HISS gives Sr4PBiO [No. 107] a calculated minimum direct band gap of 1.978 eV.